DFT results

the C54 TiSi2(001)/bcc Ta(110) coincidence interface with C at a substitutional Si site (1 solute atom per 1.18 nm², 6:15 surface cell match, 10.7° rotation, Ta strained by 1.6% and 0.2%, a < b < c setting) was studied in RPBE (remark: the same calculation in r2SCAN missed its lab check; an idealized interface, with no sites tried inside the Ta; a lower, rearranged form isn't counted; the conductor would break within itself first), where its Rice-Wang change in the work of separation per solute atom (negative if embrittling) (solute on the Ta fracture surface) equals -1.29 eV.